Computed values

We ran r²SCAN+rVV10 on an Ag-on-Ni substitution in Ni₂As in Fm3̄m, no. 225 (1 out of 16) and found that its density of states within about 0.4 eV of the Fermi energy is 0.770 states/eV per atom.
We ran OFR2 on Ag substituting for Cu (next to 4 Al, 4 Cu and 3 Ir) in Ir3Cu4Al3 in P-1 (1 in 12) and found that its density of states within about 0.4 eV of the Fermi energy is 0.440 states/eV per atom.
We ran HSE06 on NbTaHfC₃ in P3m1, no. 156 and found that its density of states within about 0.4 eV of the Fermi energy is 0.330 states/eV per atom.
When a Ta-on-Nb substitution in CrMo₂NbN₄ in P3m1, no. 156 (1 out of 4) is calculated with PBEsol, the density of states within about 0.4 eV of the Fermi energy is 0.504 states/eV per atom.
When a Ni-on-Co substitution (6-fold site) in Co₇Ta₆ in R3̄m, no. 166 (1 out of 28) is calculated with r²SCAN+rVV10, the density of states within about 0.4 eV of the Fermi energy is 1.068 states/eV per atom.
When Ni₃Co₃IrMo in P4̄m2, no. 115 is calculated with MS-B86bl, the density of states within about 0.4 eV of the Fermi energy is 1.073 states/eV per atom, the spin polarization near the Fermi level is -0.61 % and the largest single-site spin moment (m_max) is 1.627 μB.
We ran r²SCAN+rVV10 on Zr4TiZn in Cmmm and found that its density of states within about 0.4 eV of the Fermi energy is 1.219 states/eV per atom.
When a neutral W vacancy (next to 4 Ta, 1 V and 9 W) in TaVW4 in P4/mmm (24-atom cell) is calculated with HSE06, the density of states within about 0.4 eV of the Fermi energy is 0.513 states/eV per atom.
We ran r²SCAN+rVV10 on a neutral Fe monovacancy in CoFeZr₄ in I422, no. 97 (periodic cell with 24 atoms) and found that its density of states within about 0.4 eV of the Fermi energy is 1.062 states/eV per atom.
When a W-on-Zr substitution in Zr₃O in R3̄c, no. 167 (16.7% W doping) is calculated with r2SCAN, the density of states within about 0.4 eV of the Fermi energy is 0.633 states/eV per atom.
We ran r²SCAN+SOC on a Sn-on-As substitution in Cu₄BaAs₂ in R3̄m, no. 166 (1 out of 8) and found that its density of states within about 0.4 eV of the Fermi energy is 0.273 states/eV per atom.
When MoWTa₂S₈ in P3m1, no. 156 is calculated with rVV10, the density of states within about 0.4 eV of the Fermi energy is 0.341 states/eV per atom.
When Pt₄Co₂Fe₃ in C2/m, no. 12 is calculated with GAM, the density of states within about 0.4 eV of the Fermi energy is 0.826 states/eV per atom, the spin polarization near the Fermi level is -66.28 % and the largest single-site spin moment (m_max) is 3.207 μB.
When a Mg-on-Al substitution in D03 AlFe₃ (1 out of 8) is calculated with v2-sregTM, the density of states within about 0.4 eV of the Fermi energy is 0.913 states/eV per atom, the spin polarization near the Fermi level is -40.62 %, the net spin magnetisation per cell is 49.06 μB and the largest single-site spin moment (m_max) is 2.333 μB.
When a neutral S monovacancy (next to 2 Ti and 1 W) in MoWTi₂S₈ in Pmm2, no. 25 (periodic cell with 24 atoms) is calculated with HSEsol, the density of states within about 0.4 eV of the Fermi energy is 0.263 states/eV per atom.
We ran HSE06 on a neutral As vacancy in Ba2As in Fm-3m (24-atom cell) and found that its density of states within about 0.4 eV of the Fermi energy is 0.652 states/eV per atom.